| formula | space group | case | functional | remark | result |
|---|---|---|---|---|---|
| CuNbO3 | P21/c | H_i | r²SCAN with HSE06 band edges | - | (+/0) CTL below the CBM 0.01 eV |
| LiMg4Os2H13 | P63/mmc | (10-10) surface, ending in half a plane of Mg4H6 over 4 H | DFT (r2SCAN) | - | position of filled surface states above the valence band edge 0.10 eV; depth of empty surface states below the conduction band minimum 0.34 eV; direction-averaged surface stress (tensile positive) 0.7 N/m |
| monoclinic ZrO2 | - | C_O-Ge_Zr | hybrid DFT (HSE06) | - | complex binding energy ((C_O–Ge_Zr)^2+ from C_O^2+ + Ge_Zr^0, positive = bound) 3.02 eV; complex binding energy ((C_O–Ge_Zr)^2- from C_O^2- + Ge_Zr^0, positive = bound) 1.43 eV |
| Hf3Ga2Sb | Pbcm | (010) surface, top layer Hf, then Sb | DFT (r2SCAN) | - | change in distance of the outermost Hf atoms from the slab midplane on relaxation -0.26 Å |
| CuGaTe1.792S0.208 | I-42d | random alloy | r²SCAN+rVV10 | - | average nearest-neighbor distance d(Cu–Te) 2.56 Å; average nearest-neighbor distance d(Cu–S) 2.30 Å; average nearest-neighbor distance d(Ga–Te) 2.63 Å; average nearest-neighbor distance d(Ga–S) 2.37 Å |
| Sn2IBr3 | C2/m | - | r²SCAN+rVV10 | - | average volume per atom 34.8 Å³/atom |
| LiNb0.375Ta0.625O3 | R3c | statistically disordered mixed crystal | DFT (r2SCAN) | - | mixing energy 1.1 meV atom⁻¹; interaction parameter of mixing Ω_mix 0.024 eV per shared site; mass per unit volume 6.40 g/cc; volume expansion relative to Vegard's rule 0.0 % |
| ErNiSn | Pnma | (101) surface, top layer Er, then ErNiSn | DFT (r2SCAN) | - | E_vac − EF 3.34 eV |
| Ba2SiSe4 | P21/m | Al_Si | r²SCAN+rVV10 with HSE06 band edges | further charges may be stable | full width at half maximum of the emission band at room temperature for electron capture at charge 0 0.41 eV |
| brookite TiO2 | - | H_i | r²SCAN with HSE06 band edges | further charges may be stable | number of unpaired electrons (q = +1) 0.00; number of unpaired electrons (q = 0) 1 |
| CdTe | - | Cl migration by the interstitial mechanism, zinc-blende, charge -1 | DFT (r2SCAN) | this method missed its lab check | three-dimensional diffusion barrier 0.83 eV |
| α-quartz SiO2 | - | diffusion of interstitial B, q=-1 | hybrid DFT (HSE06) | The r2SCAN search in the smaller supercell gave a path whose top lies 0.4 eV above this path's highest saddle in that same cell | three-dimensional migration energy 2.53 eV |
| scheelite SrWO4 | I41/a | interstitial O | r²SCAN with HSE06 band edges | - | number of unpaired electrons (q = +2) 0.00; number of unpaired electrons (q = +1) 1; number of unpaired electrons (q = 0) 0.00; number of unpaired electrons (q = -1) 1; number of unpaired electrons (q = -2) 0.00 |
| CoTc2O8 | P-3m1 | - | r²SCAN+U+rVV10 | - | energy of exfoliation 24.9 meV/Å^2; E_exf 64 meV atom⁻¹; monolayer IP 7.96 eV; monolayer electron affinity χ 5.33 eV |
| Hg2GeSiAs4 | I-4 | Al on Si's site, in the growth that favours it most | r²SCAN+rVV10 with HSE06 band edges | - | defect formation energy with EF halfway between the VBM and CBM 0.49 eV |
| WO3 | P-421m | F_O, site multiplicity 4, Wyckoff letter e, coordinates 0.24 0.74 0.51 | r²SCAN with HSE06 band edges | further charges may be stable; The perfect crystal gains by a distortion that a defect or a carrier set off in another calculation, so it is probably unstable at 0 K, and these numbers are for the undistorted form | (+/0) CTL below the CBM 0.01 eV |
| CuGaTeSe | I212121 | (011) surface, top layer Se, then Ga and, on the other side, top layer Cu, then Te | r²SCAN+rVV10 | - | average surface energy of the two slab faces 0.53 J/m^2; mean tensile surface stress averaged over in-plane directions 0.3 N/m |
| Ba3Er2Cu2PtO10 | C2/m | (001) surface, top layer half a layer of O, then Cu, ErO2, Ba, ErO2, Cu, 2 O and O, from the bulk band edges | hybrid DFT (HSE06) | 4f levels left out | electron affinity χ 2.68 eV |
| Ba2MgGa3Al4 | P-4m2 | (001) surface, top layer Ba, then Ga | DFT (r2SCAN) | - | E_vac − EF 2.06 eV |
| δ-GeS2 | - | Ge_i, at the chemical potential limit most favorable to the defect | r²SCAN+rVV10 with HSE06 band edges | further charges may be stable | defect formation energy with EF halfway between the VBM and CBM 1.88 eV |
| AgZnPO4 | P21/c | (010) surface, top layer ZnO2, then O, from the bulk band edges | hybrid DFT (HSE06) | - | electron affinity χ 3.82 eV |
| Cu2CdGeTe3S | Cm | v_Te, Wyck. 2a, frac. coords. 0.63 0 0.19, most defect-favoring growth limit | r²SCAN+rVV10 with HSE06 band edges | further charges may be stable | defect formation energy with EF halfway between the VBM and CBM 1.70 eV |
| 4H-SiC | P63mc | Mg on Si's site next to N on C's site | DFT (r2SCAN) | - | minimum computed energy of the pair at 3.61 Å relative to the pair at its shortest separation (total charge -1) 1.24 eV |
| B4C | Cm | neutral B vacancy, site 2a at 0.69 0 0.81, B-rich | DFT (r2SCAN) | - | unrelaxed formation energy E_f 2.01 eV; Δμ_tot 1 Bohr magnetons |
| beta1-Ni3Si | - | (110) surface, top layer half a layer of NiSi, then 2 Ni | DFT (r2SCAN) | - | direction-averaged surface stress (tensile positive) 2.5 N/m |
| epsilon-Au3In | - | (001) surface, top layer 2 Au, then AuIn | DFT (r2SCAN) | - | specific surface energy 0.60 J/m^2 |
| SrLaGa3O7 | Cmm2 | La_Sr | r²SCAN with HSE06 band edges | - | number of unpaired electrons (q = +1) 0.00; number of unpaired electrons (q = 0) 1; number of unpaired electrons (q = -1) 0.00 |
| MgZn2Te3 | Cc | H_i | DD-RSH-CAM | - | (+/-) CTL above the VBM 1.36 eV; (+/-) CTL below the CBM 1.76 eV |
| PrCuIn | P-62m | (11-21) surface, ending in half a plane of CuIn over 2 Cu and, on the other side, ending in half a plane of CuIn over Pr | DFT (r2SCAN) | - | average surface energy of the two slab faces 1.10 J/m^2; mean tensile surface stress averaged over in-plane directions 1.0 N/m |
| K2Na4Be2O5 | P42/mnm | interstitial H, in the growth that favours it most | r²SCAN with HSE06 band edges | - | formation energy in the +1 charge state with the Fermi level at the valence band maximum -1.15 eV; formation energy in the -1 charge state with the Fermi level at the valence band maximum 4.77 eV |
| body-centered cubic Tl | - | (110) surface, top layer Tl, then Tl | DFT (r2SCAN) | - | direction-averaged surface stress (tensile positive) 0.9 N/m |
| CuHg2GaS4 | I-4 | self-trapped hole | DFT (r2SCAN) | no self-trapped carrier was found | polaron binding energy 0.00 eV |